DFT results

Compound, System, Method, Remark, Total EI cross section (50 eV) [Å²], Total EI cross section (70 eV) [Å²], Total EI cross section (100 eV) [Å²], Total EI cross section (200 eV) [Å²], Total EI cross section (500 eV) [Å²], Total EI cross section (1000 eV) [Å²]
gaseous Rh(EtCp), name: (ethylcyclopentadienyl)rhodium, binary-encounter-Bethe (BEB) theory on Hartree-Fock orbitals with an ωB97M-V threshold, not checked against measurements; Hartree-Fock's electronic state may differ from DFT's, 21.5, 22.6, 22.0, 17.5, 10.4, 6.30
gaseous SnCp2, name: bis(cyclopentadienyl)tin, binary-encounter-Bethe (BEB) theory on Hartree-Fock orbitals with an ωB97M-V threshold, not checked against measurements, 25.5, 26.4, 25.2, 19.5, 11.2, 6.77
gaseous Hf(OiPr)3, name: triisopropoxohafnium, binary-encounter-Bethe (BEB) theory on Hartree-Fock orbitals with an ωB97M-V threshold, not checked against measurements; Hartree-Fock's electronic state may differ from DFT's, 29.7, 32.1, 31.7, 25.6, 15.3, 9.32
gaseous NiCp2, name: bis(cyclopentadienyl)nickel, binary-encounter-Bethe (BEB) theory on Hartree-Fock orbitals with an ωB97M-V threshold, not checked against measurements; its ionization threshold is unsure; Hartree-Fock's electronic state may differ from DFT's, 22.6, 24.1, 23.6, 19.2, 11.6, 7.13
gaseous RuCpEt(CO), name: carbonyl(cyclopentadienyl)(ethyl)ruthenium, binary-encounter-Bethe (BEB) theory on Hartree-Fock orbitals with an ωB97M-V threshold, not checked against measurements; Hartree-Fock's electronic state may differ from DFT's, 22.4, 23.9, 23.6, 19.1, 11.4, 6.94
gaseous Co(C2H4), name: (ethylene)cobalt, binary-encounter-Bethe (BEB) theory on Hartree-Fock orbitals with an ωB97M-V threshold, not checked against measurements; its ionization threshold is unsure; Hartree-Fock's electronic state may differ from DFT's; a ground state's spin is unsure; spin-contaminated, 8.73, 8.97, 8.64, 6.99, 4.30, 2.69
gaseous NbO(NH2)2, name: diamidooxoniobium, binary-encounter-Bethe (BEB) theory on Hartree-Fock orbitals with an ωB97M-V threshold, not checked against measurements; Hartree-Fock's electronic state may differ from DFT's, 10.0, 10.8, 10.7, 8.82, 5.33, 3.27
gaseous Nb(NMe2)4, name: tetrakis(dimethylamido)niobium, binary-encounter-Bethe (BEB) theory on Hartree-Fock orbitals with an ωB97M-V threshold, not checked against measurements; Hartree-Fock's electronic state may differ from DFT's, 35.7, 37.7, 36.7, 29.1, 17.1, 10.4
gaseous SnH2(vinyl), name: dihydrido(vinyl)tin, binary-encounter-Bethe (BEB) theory on Hartree-Fock orbitals with an ωB97M-V threshold, not checked against measurements, 9.75, 9.84, 9.19, 6.88, 3.86, 2.30
gaseous Pt(MeCp)Me3, name: trimethyl(methylcyclopentadienyl)platinum, binary-encounter-Bethe (BEB) theory on Hartree-Fock orbitals with an ωB97M-V threshold, not checked against measurements; Hartree-Fock's electronic state may differ from DFT's, 26.7, 28.3, 27.6, 22.0, 12.9, 7.84
gaseous GaH2(NH3), name: amminedihydridogallium, binary-encounter-Bethe (BEB) theory on Hartree-Fock orbitals with an ωB97M-V threshold, not checked against measurements, 7.30, 7.47, 7.13, 5.65, 3.45, 2.17
gaseous Co(allyl)(CO)3, name: (allyl)tricarbonylcobalt, binary-encounter-Bethe (BEB) theory on Hartree-Fock orbitals with an ωB97M-V threshold, not checked against measurements; its ionization threshold is unsure; Hartree-Fock's electronic state may differ from DFT's, 15.0, 16.8, 17.3, 15.0, 9.56, 6.01
gaseous MgCl(NEt2), name: chloro(diethylamido)magnesium, binary-encounter-Bethe (BEB) theory on Hartree-Fock orbitals with an ωB97M-V threshold, not checked against measurements, 17.8, 18.7, 18.0, 14.1, 8.14, 4.90
gaseous HfMeF, name: fluoro(methyl)hafnium, binary-encounter-Bethe (BEB) theory on Hartree-Fock orbitals with an ωB97M-V threshold, not checked against measurements; Hartree-Fock's electronic state may differ from DFT's; the spin-orbit correction may lower a closed shell slightly too much, 8.73, 8.99, 8.63, 6.83, 4.05, 2.47
gaseous InH2(NEt2), name: (diethylamido)dihydridoindium, binary-encounter-Bethe (BEB) theory on Hartree-Fock orbitals with an ωB97M-V threshold, not checked against measurements, 16.8, 17.9, 17.5, 14.0, 8.38, 5.13
gaseous SiCl2(NEt2), name: dichloro(diethylamido)silicon, binary-encounter-Bethe (BEB) theory on Hartree-Fock orbitals with an ωB97M-V threshold, not checked against measurements, 20.0, 21.2, 20.6, 16.2, 9.40, 5.67